rev-vdW-DF2 run on bare Pt(111) surface, ordered monolayer of the thiol C7H8S (R-SH → RS* + ½ H2, R = benzyl), areal density 3.75 nm⁻², 1-molecule supercell finished: average number of bonds to the surface = 2 per molecule, average distance from the adsorbate's S to the surface Pt atoms it is bonded to = 2.30 Å
DD-r2SCAN run on beta-trisilicon tetranitride (space group P6₃/m), complex of Ti replacing Si and Mg replacing Si (Ti_Si–Mg_Si), overall spin moment 1 μB when the defect charge is +1, 0 μB when it is 0 (remark: such values missed their lab check) finished: effective vibrational energy ħΩ of the charge +1 state along the +1/0 configuration coordinate = 61 meV, reorganisation energy λ for q = 0, starting at the q = +1 equilibrium geometry = 0.97 eV, electron–phonon coupling strength (Huang–Rhys factor) in charge state 0, from the geometry of charge state +1 = 12, effective vibrational energy ħΩ of the charge 0 state along the +1/0 configuration coordinate = 70 meV, free-to-bound emission linewidth at 0 K (electron capture in charge state +1) = 0.66 eV
PBEsol on HSE06 geometries run on anatase TiO2 (space group I41/amd), Cr on Ti's site, charge -1, spin 3/2, about D2d symmetry, nucleus: O with 2 Ti at 1.90 to 1.91 Å and 1 Cr at 1.98 Å, 1.98 Å from the atom with the most spin, mean of 2 alike finished: isotropic ¹⁷O hyperfine constant A_iso = 1.60 MHz, electron–nuclear dipolar coupling constant T for ¹⁷O (A∥ = A_iso + 2T) = 1.31 MHz, C_Q(¹⁷O) = 1.54 MHz, spin-up minus spin-down electron count in the atom's Voronoi cell = 0.018 electrons
DFT (PBEsol) run on adsorbed Zn monomer on Ge(100)-(2×1) with one H at each end of every surface dimer (remark: the same calculation in r2SCAN+rVV10 missed its lab check on metal adatoms) finished: adatom adsorption energy, E_ads = E(slab+atom) − E(slab) − E(atom) = -0.342 eV